Computed values

r²SCAN run on ScMg5In6 in #71 finished: L* = 87, a* (CIELAB colour) = 1, CIELAB b* (+ yellow, − blue) = -1, C*ab = 2
r²SCAN run on CaNiGeH in #129 finished: L* = 71, a* (CIELAB colour) = 7, CIELAB b* (+ yellow, − blue) = 12, C*ab = 14
r²SCAN run on Y3Ag5 in #189 finished: L* = 79, a* (CIELAB colour) = -1, CIELAB b* (+ yellow, − blue) = 1, C*ab = 2
r²SCAN run on Y2MgAg in Fm-3m finished: L* = 73, a* (CIELAB colour) = 4, CIELAB b* (+ yellow, − blue) = 3, C*ab = 5
r²SCAN run on Ta2Ru6B in #225 finished: L* = 81, a* (CIELAB colour) = -3, CIELAB b* (+ yellow, − blue) = -5, C*ab = 6
r²SCAN run on Nb10Mo in #12 finished: L* = 80, a* (CIELAB colour) = 2, CIELAB b* (+ yellow, − blue) = 0.00, C*ab = 2
r²SCAN run on LaIr2Ga5 in #71 finished: L* = 77, a* (CIELAB colour) = 1, CIELAB b* (+ yellow, − blue) = 4, C*ab = 4
r²SCAN run on Y2MgCo in #123 finished: L* = 76, a* (CIELAB colour) = -2, CIELAB b* (+ yellow, − blue) = -2, C*ab = 3
r²SCAN run on LaSc3Al4 in #51 finished: L* = 79, a* (CIELAB colour) = 1, CIELAB b* (+ yellow, − blue) = -1, C*ab = 2
r²SCAN run on Sc2Ni6C in #225 finished: L* = 76, a* (CIELAB colour) = 3, CIELAB b* (+ yellow, − blue) = 2, C*ab = 4
r²SCAN run on Ta6WRu5 in #71 finished: L* = 79, a* (CIELAB colour) = 0.00, CIELAB b* (+ yellow, − blue) = -3, C*ab = 3
r²SCAN run on Ag7Au2In2 in #12 finished: L* = 93, a* (CIELAB colour) = -1, CIELAB b* (+ yellow, − blue) = 7, C*ab = 7
r²SCAN run on CaPdCu4 in #216 finished: L* = 80, a* (CIELAB colour) = 2, CIELAB b* (+ yellow, − blue) = 1, C*ab = 3
r²SCAN run on CaTa4Se8 in R-3m finished: L* = 62, a* (CIELAB colour) = 17, CIELAB b* (+ yellow, − blue) = 21, C*ab = 27
r²SCAN+rVV10 run on SrCaRhSi in #160 finished: L* = 78, a* (CIELAB colour) = 15, CIELAB b* (+ yellow, − blue) = 7, C*ab = 16
r²SCAN run on CoZn in #123 finished: L* = 77, a* (CIELAB colour) = 3, CIELAB b* (+ yellow, − blue) = 2, C*ab = 4
r²SCAN run on Zr5Ga6 in #65 finished: L* = 73, a* (CIELAB colour) = 2, CIELAB b* (+ yellow, − blue) = 2, C*ab = 3
r²SCAN+rVV10 run on Ba2Ag3SnSb4 in P-4m2 finished: L* = 75, a* (CIELAB colour) = -1, CIELAB b* (+ yellow, − blue) = -2, C*ab = 2
r²SCAN run on SrCaZnGa in Amm2 finished: L* = 78, a* (CIELAB colour) = 9, CIELAB b* (+ yellow, − blue) = 1, C*ab = 9
r²SCAN run on CaAu2Zn3 in #191 finished: L* = 87, a* (CIELAB colour) = 1, CIELAB b* (+ yellow, − blue) = 10, C*ab = 10
r²SCAN run on Nb2Se in #12 finished: L* = 77, a* (CIELAB colour) = 0.00, CIELAB b* (+ yellow, − blue) = 3, C*ab = 3
r²SCAN run on La3Cu8Ga3 in #12 finished: L* = 80, a* (CIELAB colour) = -1, CIELAB b* (+ yellow, − blue) = 4, C*ab = 4
r²SCAN run on LaCu2Ga3 in #191 finished: L* = 82, a* (CIELAB colour) = 3, CIELAB b* (+ yellow, − blue) = 5, C*ab = 6
r²SCAN run on SrZrPd6 in #123 finished: L* = 81, a* (CIELAB colour) = -6, CIELAB b* (+ yellow, − blue) = 5, C*ab = 8